Simulation summary

According to Boltzmann equation in the hybrid HSE06, LiNi2O4 in Imma (remark: without scattering by spins) has a lattice thermal conductivity anisotropy κ_max/κ_min at 300 K (HSE06) of 1.27, a κ_L along the lowest-κ_L direction (HSE06, 300 K) of 26.95 W/(m K) and a direction-averaged lattice thermal conductivity κ_lat at 300 K from the HSE06 phonon BTE of 29.70 W/(m K).